YRhPtSi in Cmcm
functional: r2SCAN meta-GGA
transport spin polarisation Pt (negative for minority spin): 0.0 %

CsRb3F3 in Pm-3m
functional: r2SCAN meta-GGA
max. atomic moment: 0.03 μ_B
net magnetization: 0.05 T
magnitude of the spin polarization at the Fermi level: 10 %
energy change from FM to the most stable non-FM ordering: 22 meV per magnetic atom